Calculated properties

a mean-field microkinetic model on optB88-vdW//rev-vdW-DF2 (worse than guessing on published processes) predicts that a thermal (non-plasma) ALD process for Ni$_2$Al$_3$ on Al-terminated Ni$_2$Al$_3$(10$\bar{1}$1) with sequential bis(ethylcyclopentadienyl)nickel and Al(CH$_3$)$_3$ exposures (doses: 10 Pa for 2 s then 100 Pa for 10 s, with 5 s purges) (remark: this model missed its lab check; the model has no sink for the precursor's carbon, so any that stays limits growth; saturation is unsure, as dense layers rebuild the surface; no growth of Ni2Al3, with solid C favoured; that may be false, as this functional puts deposition too far uphill; the amount may depend on the film's assumed reach) has a net areal density of Al atoms added per cycle at 100 °C of 0.00 atoms/nm² and a net areal density of Ni atoms added per cycle at 100 °C of 0.00 atoms/nm².